With DFT-HSE06, we obtain for titanium vanadium tungsten silicide (TiV₂WSi₂) (Pm) a volume per atom of 13.8 Å3/atom. With MS-B86bl, we obtain for the (110) facet of intermetallic HfZrAg (P4/mmm) (9.0 Å thick film) (remark: doubtful: it includes the strain energy of another functional's geometry) a surface energy σ of 1.85 J/m^2. With WC, we obtain for the (10-10) surface of MgPb2Se3 (P-3m1) (10.8 Å film) an electron affinity (EA) of 3.73 eV. With DFT-r2SCAN, we obtain for zirconium replacing titanium in potassium cadmium titanium oxide (K₂CdTiO₄) (I4̄) (1 of 4 replaced) a ΔE_sub of 0.02 eV. Calculations on the (112̄0) facet of rubidium chromium selenide (RbCrSe₂) (R3̄m) (3.8 Å thick film) with HISS yield a magnetic moment of 0.75 μ_B/atom. With HSE06+D3(BJ), we obtain for a sheet of SnTeS4 (Pmn21) (2 layers) (remark: doubtful) an electron effective mass of 0.42 m_e. Calculations on intermetallic Ni₄AgAl₅ (P4/mmm) with MACE-MPA-0 (machine-learned potential) yield a lowest optical-branch frequency at the BZ center (negative for an imaginary mode) of 46.69 cm-1. With DD-RSH-CAM, we obtain for B-niobium(V) oxide a calculated widest gap in the density of states around E_F of 4.820 eV and a calculated occupied-unoccupied gap of 4.820 eV. In experiments on Nb2O5 (phase not stated), the band gap is 3.48 eV. With r²SCAN+D3(BJ), we obtain for a sheet of 4Hb-TaS2 (P63/mmc) (2 layers) a cleavage energy E_cl of 0.53 J/m^2. Calculations on Ru substituting for Be in BeTe (F-43m) (1 in 27) with DFT-PBEsol (remark: doubtful) yield a cell spin magnetic moment of 0.250 Bohr magnetons and a maximum local spin moment of 0.132 Bohr magnetons. With DFT-HSE06, we obtain for the (001) surface of Au8Cu (I4/mmm) (5.9 Å film) (remark: doubtful: it includes the strain energy of another functional's geometry) a surface energy σ of 1.05 J/m^2. With DFT-r2SCAN, we obtain for bismuth replacing tin in barium tin oxide (BaSn₃O₄) (P6̄2c) (1 of 12 replaced) an a-axis length of 7.722 angstrom, a length of lattice vector c of 6.043 angstrom, a mean dopant-site bond length (CN = 3) of 2.262 angstrom and a relative variation of the volume per atom of 0.046 %. Calculations on the (110) facet of intermetallic Y₅Pd₄Ga (P4/mmm) (9.8 Å thick film) with BEEF-vdW (remark: doubtful: it includes the strain energy of another functional's geometry) yield a surface energy σ of 1.09 J/m^2. With DFT-r2SCAN, we obtain for iridium replacing platinum in intermetallic SrPt₂GaAl (I4̄m2) (1 of 10 replaced) a ΔE_sub of 0.86 eV. With PET-OMat-S (machine-learned potential), we obtain for intermetallic RuPtNiAl₃ (P4mm) a formation energy of -0.80 eV/atom. Calculations on the (110) facet of cesium gold carbide (CsAuC₂) (P4/mmm) (10.0 Å thick film) with HSEsol (remark: doubtful: it includes the strain energy of another functional's geometry) yield a surface energy σ of 0.13 J/m^2.